Computed values

Compound, Space group, System, Theory, Remark, Result, lab value
BiFeO3, R3c, -, r²SCAN, not the ground state, density of states N(E) averaged over approximately E_F ± 0.2 eV 0.286 states/eV per atom; spin polarisation near the Fermi level -29.05 %; maximum site-projected spin moment 3.994 Bohr magnetons, "ordered moment = 3.75 μB (R3c, for Fe)"
BaIn4As2, #12, -, r²SCAN, -, density of states N(E) averaged over approximately E_F ± 0.2 eV 0.380 states/eV per atom, -
Zr3Ir2RhIn3, #189, on the lattice of Zr3Ir2RhAl3, r2SCAN+SOC, -, density of states N(E) averaged over approximately E_F ± 0.2 eV 0.486 states/eV per atom, -
MnRhCoGe, #216, -, r2SCAN-L, -, density of states N(E) averaged over approximately E_F ± 0.2 eV 0.272 states/eV per atom; Fermi-surface average of v_F 6.217 10⁵ m/s; spin polarisation near the Fermi level 86.81 %; maximum site-projected spin moment 3.472 Bohr magnetons, -
Pb2Cd3SeTe4, Immm, -, HSE06, -, density of states N(E) averaged over approximately E_F ± 0.2 eV 0.116 states/eV per atom, -
PtPd3Ni4, #139, -3% biaxial strain in the (001) plane, PBEsol, -, density of states N(E) averaged over approximately E_F ± 0.2 eV 1.532 states/eV per atom; spin polarisation near the Fermi level -67.16 %; maximum site-projected spin moment 0.730 Bohr magnetons; elastic strain energy 19.10 meV atom⁻¹; mean biaxial stress (tension positive) -8.646 GPa, -
Pd3S, Cmcm, +2% biaxial strain in the (010) plane, WC, -, density of states N(E) averaged over approximately E_F ± 0.2 eV 0.431 states/eV per atom, -
InSnS, #166, -, HSE06+D3(BJ), -, density of states N(E) averaged over approximately E_F ± 0.2 eV 0.073 states/eV per atom, -